Simulation summary

- Al4InAsPSb3 (Cm): MS2 (remark: doubtful: it includes the strain energy of another functional's geometry) enthalpy of mixing ΔH_mix from the Cm end members InAl4As2Sb3 and InAl4P2Sb3 0.423 meV/atom